Task: estimate the r2SCAN result for tetragonal C4Cr4Y (I4/m).
Answer: net magnetization 0.43 T and P(EF) 40 %

Q: What does r2SCAN give for tetragonal Cu3Ni12Zn (P4/mmm)?
A: The net magnetization is 0.44 T and the P(EF) is -56 %.

Task: estimate the r2SCAN+rVV10 result for monoclinic Cl6Cu2NaRb2 (C2/m).
Answer: net magnetization 0.039 T and P(EF) -100 %

Task: estimate the r2SCAN+U result for triclinic C4Ca2FeMgO12 (P-1).
Answer: net magnetization 0.22 T

Task: estimate the r2SCAN+rVV10 result for Cs2PaI2Br4 (C2/m).
Answer: net magnetization 0.032 T

Task: estimate the r2SCAN result for orthorhombic C6Mn21Ta2 (Fmm2).
Answer: net magnetization 1.05 T and P(EF) 8 %

Q: What does r2SCAN+U+rVV10 give for triclinic F12NiV2 (P-1)?
A: The net magnetization is 0.13 T.

Q: What does r2SCAN give for tetragonal AlMg3Sc4 (P4/mmm)?
A: The net magnetization is 0.053 T and the P(EF) is 16 %.

Q: What does r2SCAN+U+rVV10 give for BiCrO4 (P21/c)?
A: The net magnetization is 0.14 T.

Task: estimate the r2SCAN result for monoclinic Se3V2 (C2/c).
Answer: net magnetization 0.47 T and P(EF) 100 %

Task: estimate the r2SCAN result for tetragonal EuH6Mg2 (P4/mmm).
Answer: net magnetization 0.74 T

Q: What does r2SCAN give for monoclinic Ba8Ga2Sr (C2/m)?
A: The net magnetization is 0.033 T and the P(EF) is -21 %.

Q: What does r2SCAN give for cubic Ba2O6OsZn (Fm-3m)?
A: The net magnetization is 0.18 T and the P(EF) is 100 %.

Task: estimate the r2SCAN result for orthorhombic Au3Mn2Zn (Cmmm).
Answer: net magnetization 0.54 T and P(EF) -12 %

Task: estimate the r2SCAN result for Ca2CrNi3P4 (P-4m2).
Answer: net magnetization 0.21 T and P(EF) 49 %

Q: What does r2SCAN give for Ta3MnRu4 (Pmmm)?
A: The net magnetization is 0.015 T and the P(EF) is 12 %.